1. fourth transition state in the aqueous cleavage of the Si-N bond of Si(NH2)3-NHSiH3 (a cluster model of silicon nitride) by water (helped by H2SO4), 3 further explicit waters, etchant at 1 mol/L, its parts already together, associative path; at this point: Si-O forms: ωB97M-V/SMD//B3LYP-D4 Si-N Wiberg bond order (bond to the leaving group) 0.81, intrinsic atomic orbital charge on the central Si 1.76 e, intrinsic atomic orbital charge on the leaving N -1.19 e, Si-O Wiberg bond order (forming bond) 0.07
2. third intermediate in the aqueous cleavage of the Si-N bond of Si(NH2)3-NHSi(OH)3 (a cluster model of silicon nitride) by HF2⁻, 3 further explicit waters, etchant at 1 mol/L, associative path; at this point: adduct: ωB97M-V/SMD//B3LYP-D4 Si-N Wiberg bond order (bond to the leaving group) 0.36, intrinsic atomic orbital charge on the central Si 1.77 e, intrinsic atomic orbital charge on the leaving N -0.98 e, Si-F Wiberg bond order (new bond) 0.49
3. third transition state in the aqueous cleavage of the Si-N bond of Si(OH)2F-NHSiH3 (a cluster model of silicon nitride) by F⁻, 3 further explicit waters, etchant at 1 mol/L, associative path; at this point: H transfer: ωB97M-V/SMD//B3LYP-D4 Si-N Wiberg bond order (bond to the leaving group) 0.37, intrinsic atomic orbital charge on the central Si 1.91 e, intrinsic atomic orbital charge on the leaving N -0.95 e
4. TS2 of Si-N scission by NH3(aq) (silicon nitride modeled as the cluster SiF3-NHSiH3), 3 further explicit waters, etchant at 1 mol/L, associative path; at this point: H transfer: ωB97M-V/SMD//B3LYP-D4 Si-N Wiberg bond order (bond to the leaving group) 0.59, intrinsic atomic orbital charge on the central Si 1.98 e, intrinsic atomic orbital charge on the leaving N -1.05 e
5. fourth intermediate in the aqueous cleavage of the Si-N bond of Si(NHSiH3)2F-NHSiH3 (a cluster model of silicon nitride) by water (helped by H3PO4), 3 further explicit waters, etchant at 1 mol/L, associative path; at this point: adduct: ωB97M-V/SMD//B3LYP-D4 Si-N Wiberg bond order (bond to the leaving group) 0.47, intrinsic atomic orbital charge on the central Si 1.78 e, intrinsic atomic orbital charge on the leaving N -0.92 e
6. seventh transition state in the aqueous cleavage of the Si-N bond of Si(NH2)2F-NHSiH3 (a cluster model of silicon nitride) by H2O2 (keeping its O-O bond), 3 further explicit waters, etchant at 1 mol/L, associative path; at this point: H transfer: ωB97M-V/SMD//B3LYP-D4 Si-N Wiberg bond order (bond to the leaving group) 0.44, intrinsic atomic orbital charge on the central Si 1.78 e, intrinsic atomic orbital charge on the leaving N -0.93 e
7. first transition state in the aqueous cleavage of the Si-N bond of Si(NHSiH3)(OSiH3)(OH)-NHSiH3 (a cluster model of silicon oxynitride) by water (helped by H3PO4), 3 further explicit waters, etchant at 1 mol/L, associative path; at this point: Si-O forms: ωB97M-V/SMD//B3LYP-D4 Si-N Wiberg bond order (bond to the leaving group) 0.56, intrinsic atomic orbital charge on the central Si 1.83 e, intrinsic atomic orbital charge on the leaving N -0.97 e, Si-O Wiberg bond order (forming bond) 0.17
8. second saddle point along the path for aqueous-phase Si–N cleavage by H2PO4⁻ in a Si(NHSiH3)2F–NHSiH3 cluster representing silicon nitride, 3 further explicit waters, etchant at 1 mol/L, associative path; at this point: H transfer: ωB97M-V/SMD//B3LYP-D4 Si-N Wiberg bond order (bond to the leaving group) 0.61, intrinsic atomic orbital charge on the central Si 1.78 e, intrinsic atomic orbital charge on the leaving N -1.10 e
9. the third intermediate in the aqueous cleavage of the Si-N bond of Si(NH2)3-NH2 (a cluster model of silicon nitride) by water (helped by acetic acid), 3 further explicit waters, etchant at 1 mol/L, associative path; at this point: adduct: ωB97M-V/SMD//B3LYP-D4 Si-N Wiberg bond order (bond to the leaving group) 0.73, intrinsic atomic orbital charge on the central Si 1.72 e, intrinsic atomic orbital charge on the leaving N -1.00 e, Si-O Wiberg bond order (new bond) 0.55
10. intermediate in the aqueous cleavage of the Si-N bond of Si(OH)3-NH2 (a cluster model of silicon nitride) by HF2⁻ with NH4⁺, 3 further explicit waters, etchant at 1 mol/L, its parts already together, associative path; at this point: adduct: ωB97M-V/SMD//B3LYP-D4 Si-N Wiberg bond order (bond to the leaving group) 0.41, intrinsic atomic orbital charge on the central Si 1.90 e, intrinsic atomic orbital charge on the leaving N -0.77 e, Si-F Wiberg bond order (new bond) 0.51
11. second intermediate in the aqueous cleavage of the Si-N bond of Si(NHSiH3)2(NH2)-NHSiH3 (a cluster model of silicon nitride) by HF with H3O⁺, 3 further explicit waters, etchant at 1 mol/L, its parts already together, associative path; at this point: adduct: ωB97M-V/SMD//B3LYP-D4 Si-N Wiberg bond order (bond to the leaving group) 0.53, intrinsic atomic orbital charge on the central Si 1.76 e, intrinsic atomic orbital charge on the leaving N -0.96 e, Si-F Wiberg bond order (new bond) 0.45
12. first transition state for cleavage of the Si-N bond in the silicon nitride cluster model Si(OH)3-NHSiH3 by aqueous H2PO4⁻, 3 further explicit waters, etchant at 1 mol/L, associative path; at this point: Si-O forms and H transfer: ωB97M-V/SMD//B3LYP-D4 Si-N Wiberg bond order (bond to the leaving group) 0.48, intrinsic atomic orbital charge on the central Si 1.82 e, intrinsic atomic orbital charge on the leaving N -0.95 e, Si-O Wiberg bond order (forming bond) 0.23
13. fourth transition state in the aqueous cleavage of the Si-N bond of Si(NH2)2F-NHSiH3 (a cluster model of silicon nitride) by water (helped by H3PO4), 3 further explicit waters, etchant at 1 mol/L, associative path; at this point: 2 H transfers: ωB97M-V/SMD//B3LYP-D4 Si-N Wiberg bond order (bond to the leaving group) 0.62, intrinsic atomic orbital charge on the central Si 1.80 e, intrinsic atomic orbital charge on the leaving N -1.16 e
14. fourth intermediate in the aqueous cleavage of the Si-N bond of Si(NH2)3-N(SiH3)2 (a cluster model of silicon nitride) by HF with HCl, 3 further explicit waters, etchant at 1 mol/L, its parts already together, associative path; at this point: adduct: ωB97M-V/SMD//B3LYP-D4 Si-N Wiberg bond order (bond to the leaving group) 0.62, intrinsic atomic orbital charge on the central Si 1.76 e, intrinsic atomic orbital charge on the leaving N -1.32 e
15. second transition state in the aqueous cleavage of the Si-N bond of Si(OH)2-NH in the ring Si(OH)2NH(SiH2NH)3 (a cluster model of silicon nitride) by HF2⁻, 3 further explicit waters, etchant at 1 mol/L, associative path; at this point: 2 H transfers: ωB97M-V/SMD//B3LYP-D4 Si-N Wiberg bond order (bond to the leaving group) 0.77, intrinsic atomic orbital charge on the central Si 1.83 e, intrinsic atomic orbital charge on the leaving N -1.18 e
16. fourth transition state in the aqueous cleavage of the Si-N bond of Si(CH3)(NH2)2-NHSiH3 (a cluster model of SiCN) by H3PO4, 3 further explicit waters, etchant at 1 mol/L, associative path; at this point: 2 H transfers: ωB97M-V/SMD//B3LYP-D4 Si-N Wiberg bond order (bond to the leaving group) 0.42, intrinsic atomic orbital charge on the central Si 1.68 e, intrinsic atomic orbital charge on the leaving N -0.93 e